crystal & case & functional & remark & shortest W–W bond length [angstrom] & W-W bond length (max) [angstrom] & W–C(ads) bond length [angstrom] \\
\hline
pristine W(110) & surface W atom (bonded to 10 W, and to 2 C of the adsorbate; level with the adsorbate-free surface's top heavy atom; one of 2 alike) beside intact adsorbed HfCp(NMe2)3, coverage = 0.88/nm2 & r2SCAN+rVV10 & partly dissociated, with a bond stretched by over 18% & 2.67 & 3.25 & 2.29 \\